Calculated properties

r²SCAN run on monoclinic MnNaO6Si2 (space group C2/c), Ni_Mn, 1 in 4 finished: energy of substitution = 2.42 eV
GGA-PBEsol run on tetragonal Al3HfNi4 (space group P4/mmm), Pb_Al (site 3 of 3), 1 in 12 finished: energy of substitution = 2.45 eV
AM05 run on ferroelectric LiO3Ta (space group R3c), Al_Ta, 1 in 8 (remark: doubtful: it includes the strain energy of another functional's geometry) finished: energy of substitution = 5.83 eV
PET-OMat-S (machine-learned potential) run on monoclinic Pb4S5Se2Sn3 (space group Cm), In_Sn (site 1 of 3), 1 in 9 finished: energy of substitution = 0.13 eV
LDA run on monoclinic Ag3Ga8Y3 (space group C2/m), Sc_Y (17-fold site), 1 in 6 (remark: doubtful: it includes the strain energy of another functional's geometry) finished: energy of substitution = 0.50 eV
r²SCAN run on scheelite-type KO4Ru, Cs_K, 1 in 4 finished: energy of substitution = 0.14 eV
r²SCAN run on Ti3MoRuCo (space group P4mm), V substituting for Mo, 1 in 4 finished: energy of substitution = 0.17 eV
r2SCAN+rVV10 run on CoPdNi2 (space group P-6m2), Zn substituting for Pd, 1 in 9 (remark: doubtful: it includes the strain energy of another functional's geometry) finished: energy of substitution = -1.07 eV
r2SCAN+SOC run on Nb3V2C2N3 (space group P3m1), Zr substituting for Nb (site 1 of 3), 1 in 12 finished: energy of substitution = 0.52 eV
MACE-MPA-0 (machine-learned potential) run on tetragonal Rh3Zn (space group I4/mmm), In_Zn, 1 in 8 finished: energy of substitution = 0.20 eV
GGA-PBEsol run on Ta4NbC4 (space group I4/m), N substituting for C, 1 in 16 finished: energy of substitution = -0.97 eV
r²SCAN run on SrAu2ZnGa (space group I-4m2), In substituting for Ga, 1 in 5 finished: energy of substitution = 0.08 eV